Computed values

DFT-PBEsol gives Ta₃Ga₂(100) surface (space group P4/mbm, No. 127) (6.9 Å film) an electronic DOS in a window of about ±0.2 eV centered on the Fermi energy of 0.778 states/eV per atom. DFT (r2SCAN) predicts that the (110) surface of B2 ScRu (space group Pm-3m) (18.2 Å film) has an electronic DOS in a window of about ±0.2 eV centered on the Fermi energy of 0.843 states/eV per atom. r2SCAN+rVV10 predicts that the (001) surface of magnesium oxide (MgO) (8.5 Å film) (remark: doubtful: it includes the strain energy of another functional's geometry) has a surface energy σ of 1.33 J/m2. Experiment gives it a surface energy of 1.15 J/m² ((001) face, extrapolated to 0 K). DFT-PBE gives a Zn substitutional on Ni (Zn_Ni) in Fe₃CoNi₂ (space group Pmmm, No. 47) (1 in 12) an electronic DOS in a window of about ±0.4 eV centered on the Fermi energy of 0.948 states/eV per atom, a near-EF spin polarization of -44.38 %, a cell spin magnetic moment of 62.55 μ_B and a largest local spin magnetic moment μ_spin of 2.643 μ_B. PET-OMat-S (machine-learned potential) predicts that Ta2AsP (space group Imm2) has a ΔEf of -0.72 eV atom⁻¹. DFT-PBEsol predicts that KScO₂(112̄0) surface (space group R3̄m, No. 166) (4.8 Å film) (remark: doubtful: it includes the strain energy of another functional's geometry) has a surface energy σ of 1.33 J/m2. DFT (r2SCAN) gives WC-type tantalum nitride(112̄0) surface (4.4 Å film) an electronic DOS in a window of about ±0.2 eV centered on the Fermi energy of 0.933 states/eV per atom. r2SCAN+rVV10 gives zirconium carbosulfide MAX phase(112̄0) surface (space group P6₃/mmc, No. 194) (8.6 Å film) an electronic DOS in a window of about ±0.2 eV centered on the Fermi energy of 0.484 states/eV per atom. RPBE predicts that PdNiGeSi(010) surface (space group Pmc2₁, No. 26) (17.7 Å film) has an electronic DOS in a window of about ±0.2 eV centered on the Fermi energy of 0.369 states/eV per atom. DFT-PBEsol predicts that LiSr₃SbO₆ (space group R3̄c, No. 167) has a ΔEf of -2.51 eV atom⁻¹. DFT-PBEsol gives an In substitutional on Sn (In_Sn) in stannite copper cadmium tin selenide (1 in 4) a unit-cell edge length a of 5.781 Å, a lattice parameter c of 11.49 Å, an avg. dopant–NN distance (4 neighbors) of 2.592 Å and a relative variation of the volume per atom of -0.209 %. DFT (r2SCAN) predicts that a Hg substitutional on Cd (Hg_Cd) (site 2 of 2) in MgCd₂S₃ (space group P6₃mc, No. 186) (1 in 12) has a substitution energy E_sub of 1.24 eV. DFT (LDA) gives Ga₂AlAs₃(112̄0) surface (space group P3m1, No. 156) (10.2 Å film) a calculated bandgap of 0.83 eV. HSE06@PBE gives CaMg₂Bi₂(112̄0) surface (space group P3̄m1, No. 164) (7.1 Å film) a calculated minimum direct energy gap of 0.874 eV. DFT-PBEsol predicts that N substituting for C (site 6 of 6) in PbSi5C6 (space group P3m1) (16.7% N) has a unit-cell edge length a of 3.077 Å, a lattice parameter c of 17.97 Å, an avg. dopant–NN distance (3 neighbors) of 1.841 Å and a relative variation of the volume per atom of 7.194 %. PBEsol+D3 gives BaSeS₃(100) surface (space group P2₁/m, No. 11) (21.7 Å film) a valence band maximum below the vacuum level of 4.79 eV.